DFT results

gaseous Cu(OAc)2, name: bis(acetato)copper by binary-encounter-Bethe (BEB) theory on Hartree-Fock orbitals with an ωB97M-V threshold (remark: not checked against measurements; its ionization threshold is unsure; Hartree-Fock's electronic state may differ from DFT's) -> total EI cross section (10 eV) 0.00561 Å², total EI cross section (12 eV) 0.0750 Å², total EI cross section (15 eV) 0.684 Å², total EI cross section (20 eV) 3.16 Å², total EI cross section (30 eV) 8.03 Å², total EI cross section (50 eV) 13.0 Å²
surface step AlF* + H* → Al* + HF* on a NiAl(110) surface terminated by both Al and Ni by rev-vdW-DF2 (remark: this method puts whole depositions too far uphill) -> reaction energy at infinite separation of the adsorbed species 2.37 eV
wurtzite Ga0.75Sc0.25N with 8.33% In on the cation sublattice, stress-free, one quasi-random Ga32Sc12In4N48 cell, single domain by DFT-HSE06 (remark: not checked against measurements) -> elastic modulus C11 295 GPa, elastic modulus C12 135 GPa, elastic modulus C13 116 GPa, elastic modulus C33 263 GPa, elastic modulus C44 80 GPa
SiO2 on Si(111) (model 2), O atom (bonded to 1 H at 0.96 Å and 1 Si at 1.65 Å with an angle of 116°; 0.7 Å into the amorphous SiO2 from the interface) in a stack by DFT-HSE06 (remark: one small model of the interface) -> ground-state intrinsic atomic orbital charge q_IAO of O -0.83 e
pristine W(110), Cl atom (bonded to Mo) of intact adsorbed MoO2Cl2, coverage 0.88 per nm² by r2SCAN on r2SCAN+rVV10 geometries (remark: partly dissociated, with a bond stretched by over 18%; at best metastable, as a reacted form is lower) -> ground-state Bader charge of Cl -0.56 e, QTAIM charge of Cl in the presence of the core hole, including the hole's charge 0.01 e, ΔN_Bader of the adsorbate (core-hole state minus ground state, overestimates charge transfer) 0.72
gas-phase reaction N2O → N2 + O by r2SCAN-D4//PBE0-D3(BJ) (remark: not checked against measurements) -> molar reaction enthalpy at 298 K 220.3 kJ mol⁻¹
the gas-phase dissociative ionization e⁻ + SiCl3(NCO) → SiCl2(NCO)⁺ + Cl + 2 e⁻ by r2SCAN-D4//ωB97X-D3(BJ) (remark: not checked against measurements) -> 0 K thermochemical threshold energy 12.37 eV
HCOO/Ir(211), 1.09 nm² cell by rev-vdW-DF2 (remark: lies above a mixture of thinner and denser layers in rev-vdW-DF2) -> average formation energy ΔE_form per adsorbed species at 6.4 adsorbates/nm², with gaseous H2O, CH4 and H2 as references 1.03 eV
zincblende BP in F-43m, point defect Cr_i, in the growth that favours it most, with chemical potentials relative to the elements of -0.47 eV for Cr by r2SCAN with HSE06 band edges (remark: a lower state may be missing; an unsure finite-size correction; not checked against measurements) -> E_form at the VBM (q = +2) 3.72 eV
fluorinated β-Ga2O3(010) with 11.6 F/nm², reaction Ga* + 3 F* + HCl(g) → Ga vacancy + GaF2Cl(g) + HF(g) at a top Ga atom (originally bonded to 3 F and 2 O), 1.37 nm² cell by rev-vdW-DF2//r2SCAN+rVV10 (remark: r2SCAN+rVV10 missed its lab check on which materials etch; the surface is metastable, as it has a lower form) -> net reaction energy per atom removed 3.58 eV
gas-phase dissociative ionization e⁻ + tBuCOOH → tBu⁺ + HOCO + 2 e⁻, parent molecule: pivalic acid by PBE0-D3(BJ)//ωB97X-D3(BJ) -> 0 K thermochemical threshold energy 10.38 eV
gas-phase reaction RuI3 + NH3 → RuI2(NH2) + HI by transition-state theory on ωB97M-V//PBE0-D3(BJ) (remark: not checked against measurements; the products need a change of spin; the barrier from the reactants' complex may be much higher) -> base-10 logarithm of the per-molecule reaction rate in s⁻¹ at 200 °C and p(co-reactant) = 100 Pa -5.3, base-10 logarithm of the per-molecule reaction rate in s⁻¹ at 300 °C and p(co-reactant) = 100 Pa -3.8, base-10 logarithm of the per-molecule reaction rate in s⁻¹ at 400 °C and p(co-reactant) = 100 Pa -2.7
clean TiN(100), reaction thiophene → C4H4S* (with its ring open), 1.16 nm² cell by r2SCAN+rVV10 (remark: not checked against measurements) -> ΔEr for forming the adsorbed products from the non-interacting reactants -0.92 eV
BBB* → B2* + B* on Al/Rh-terminated RhAl(110) by optB88-vdW//rev-vdW-DF2 (remark: not checked against measurements) -> reaction energy at infinite separation of the adsorbed species 0.54 eV
interstitial C at the coincidence interface of Si-terminated CoSi2(111) with Ta-terminated WC-type TaN(0001), one solute atom per 0.86 nm², matched at 7:12 surface cells, rotated by 10.9°, TaN strained by -2.2% and -2.2% by DFT-PBEsol (remark: the same calculation in r2SCAN missed its lab check; an idealized interface, with no sites tried inside the TaN; the conductor would break within itself first) -> Δ(2γ_int) per solute atom in the Rice-Wang model, solute on the TaN fracture surface (negative = embrittling) -0.64 eV
SiOCH, modeled as methylated amorphous SiO2 with 2.8 Si-CH3 and 1.4 OH per nm², (benzene)(1,3-cyclohexadiene)ruthenium adsorbed on a full inhibitor layer of (dimethylamino)trimethylsilane (bound by SiMe3(NMe2) + H* → SiC3H9* + C2H7N; 0.7 per nm²), 1.45 nm² cell by rev-vdW-DF2//r2SCAN+rVV10 (remark: not checked against measurements; one patch of a glass that a learned potential made; the slab may have a lower form) -> E_ads of the molecule (negative = bound) -0.57 eV
amorphous In-Ga-Zn oxide (In:Ga:Zn = 1:1:2), Ga atom (bonded to 4 O; 3.59 Å from the defect) at an O vacancy (charge +2; the missing O was bonded to 2 Ga and 1 Zn; nearest metals Zn at 1.9 Å, Ga at 2.2 Å, Zn at 2.5 Å, Zn at 2.6 Å and Ga at 2.9 Å) by HSE06 on r2SCAN geometries (remark: such values missed their lab check; a learned potential made the glass; includes a lasting rearrangement of the glass) -> C_Q(⁷¹Ga) 12.8 MHz
an isolated pair of neutral S and Br atoms, lowest electronic state found, classical scattering by the repulsive part of the potential, by centre-of-mass energy by scalar-relativistic r2SCAN (remark: not checked against measurements) -> σMT(E = 100 eV) 3.81 Å², σMT(E = 300 eV) 2.22 Å², σMT(E = 1000 eV) 1.08 Å², σMT(E = 3000 eV) 0.512 Å²
Al-substituted polar orthorhombic HfO2 with Al on 6.25% of cation sites and 1.56% of the O sites vacant to compensate it, (001) film at -1% biaxial strain, one quasi-random Hf30Al2O63 cell, uniform polarization reversal with the polar and spacer layers swapping roles by DFT (LDA) (remark: the same calculation in r2SCAN+rVV10 missed its lab check; real films switch at far lower fields) -> intrinsic coercive field from the maximum slope of the switching path, forward 10.7 MV/cm, intrinsic coercive field from the maximum slope of the switching path, backward 8.5 MV/cm
single Ti adatom on a free-standing pristine 1T-ZrS2 monolayer by r2SCAN+rVV10 (remark: this method missed its lab check; may not be converged) -> binding energy at the most stable site, relative to the free atom (positive = bound) 4.59 eV, energy at the top of the pass-through barrier, relative to the atom far from the sheet -1.70 eV, lowest-energy-site energy with respect to bulk titanium 0.28 eV, ETS for penetration vs. bulk Ti 3.17 eV
the reaction Al(C2H5)3* + RuF5* → Al(C2H5)3F* + RuF4* on Al-terminated RuAl(100) by harmonic transition-state theory on r2SCAN+rVV10//rev-vdW-DF2 (remark: the same calculation in rev-vdW-DF2 missed its lab check on barriers; only an estimate, as no saddle converged; further bonds break past the saddle) -> common logarithm of the rate constant of the back reaction in s⁻¹ per site, at 300 °C and unit coverages -7.3
the gas-phase reaction CoEt(CO)4 → Co(CO)4 + Et by a collision-limit estimate on r2SCAN-D4//PBE0-D3(BJ) (remark: not checked against measurements) -> log10 of an upper bound on the high-pressure rate constant in s⁻¹ at 200 °C 3.3, log10 of an upper bound on the high-pressure rate constant in s⁻¹ at 300 °C 6.3, log10 of an upper bound on the high-pressure rate constant in s⁻¹ at 400 °C 8.3
gas-phase reaction MoOCl4 + SiF(OSiH3)3 → MoOCl3F + SiCl(OSiH3)3, second reactant: a molecular model of a fluoride; surface modeled: silica by ωB97M-V//ωB97X-D3(BJ) (remark: not checked against measurements) -> activation enthalpy at 298 K relative to the separated reactants on the singlet surface 76.0 kJ mol⁻¹
non-crystalline HfO2 carrying 6.7 OH per nm² of surface, surface O atom (bonded to 3 Hf; 3.9 Å below the adsorbate-free surface's top heavy atom) beside intact adsorbed AlMe3, coverage 0.84 per nm² by r2SCAN+rVV10 (remark: one small patch, and a learned potential made the glass; a bond of the surface opens) -> min. O-Hf bond distance 1.99 Å, distance from O to its farthest bonded Hf neighbor 2.19 Å
silicon (100) surface, 2×1 dimer reconstruction, with one hydrogen atom on each dimer atom, reaction Si-H* + Si2Cl6 → Si-Cl* + SiH(SiCl3)Cl2, 1.18 nm² cell, gas at 10 Pa by transition-state theory on ωB97M-V//r2SCAN+rVV10 (remark: r2SCAN+rVV10 missed its lab check on sticking probabilities) -> Arrhenius activation energy for reaction from the adsorbed state (250 °C) 1.69 eV, log10 of the rate constant from the adsorbed state in s⁻¹ at 250 °C -3.6, log10 of the backward rate constant (s⁻¹) at 250 °C -2.4, decadic logarithm of the reaction probability per incident molecule at 250 °C -15.7
ML GaS atop polar ML CuInP2S6, √3×√3 on 1×1 cells, rotated by 30°, the polar layer strained to fit, the polar layer's dipole away from GaS, which lies on its side without the Cu by HSE06 on r2SCAN+rVV10 geometries (remark: not checked against measurements) -> valence band maximum relative to the vacuum above (at 0.47 of the way from Γ to M in the supercell's folded zone) -6.734 eV, VBM weight on layer 1 from the bottom 7 %, VBM weight on layer 2 from the bottom 93 %, energy of the conduction band bottom at the supercell zone center relative to the top-side vacuum -4.472 eV, CBM weight on layer 1 from the bottom 98 %, CBM weight on layer 2 from the bottom 2 %
reactant complex of the gas-phase ligand exchange Si(CH3)3(N(CH3)2) + Zn(C2H5)2 → Si(CH2CH3)(CH3)2(N(CH3)2) + Zn(C2H5)(CH3), singlet by PW6B95-D3(BJ)//ωB97X-D3(BJ) (remark: not checked against measurements) -> ΔH_298 with respect to the isolated reactants -35.1 kJ mol⁻¹
gaseous Ni(CO)2(N2), name: dicarbonyl(dinitrogen)nickel by binary-encounter-Bethe (BEB) theory on Hartree-Fock orbitals with an ωB97M-V threshold (remark: not checked against measurements; its ionization threshold is unsure; Hartree-Fock's electronic state may differ from DFT's) -> ⟨σ_ion v⟩ for Maxwellian electrons at kT_e = 2 eV 2.2e-16 m³/s, ⟨σ_ion v⟩ for Maxwellian electrons at kT_e = 3 eV 1.5e-15 m³/s, ⟨σ_ion v⟩ for Maxwellian electrons at kT_e = 5 eV 9.3e-15 m³/s, ⟨σ_ion v⟩ for Maxwellian electrons at kT_e = 10 eV 5.4e-14 m³/s
Cu in Fm-3m, Ta-O pair (Ta on Cu's site and interstitial O), 108-site supercell, 4.13 Å apart, sharing 1 host neighbour, O beside 6 Cu by PBEsol on rescaled r2SCAN geometries (remark: not checked against measurements) -> Eb (positive if bound) 0.054 eV
gaseous SiCl(NMe2), name: chloro(dimethylamido)silicon by ωB97M-V//ωB97X-D3(BJ) (remark: not checked against measurements) -> vertical ionisation energy (VIE) 9.15 eV, first adiabatic ionization energy 8.64 eV, electron affinity E(optimized neutral) − E(optimized anion) 0.13 eV, E(neutral) − E(anion) at the anion's equilibrium geometry 1.02 eV
the aqueous equilibrium [Ti(OH)4(H2O)2] + CH4N2O ⇌ [TiO(CH4N2O)(OH)2(H2O)2] + H2O, ligand, in any protonation state: urea by ωB97M-V/SMD//B3LYP-D4 with no outer waters (remark: not checked against measurements, and ωB97M-V/SMD's mean absolute error on binding constants is 8.1 log units) -> log K at 25 °C 1.0, standard Gibbs energy of reaction (ΔrG°) at 25 °C -5.7 kJ mol⁻¹
missing O atom near the interface of amorphous Al2O3 with amorphous In3GaZn2O8, 4.2 Å into the amorphous Al2O3 from interface 2, at a site bonded to 3 Al, Fermi level at the VBM of amorphous In3GaZn2O8, against O2 molecules by HISS (remark: one site in one model; not checked against measurements) -> formation energy (q = +1) 2.75 eV, formation energy (q = 0) 6.66 eV